Computed values

| Crystal | Space group | System | Theory | Remark | Surface energy σ [J m⁻²] |
|---|---|---|---|---|---|
| (010) orthorhombic lead zirconate titanate 50/50 surface | Amm2, #38 | 8.0 Å thick film | DFT-LDA | doubtful: it includes the strain energy of another functional's geometry | 1.0 |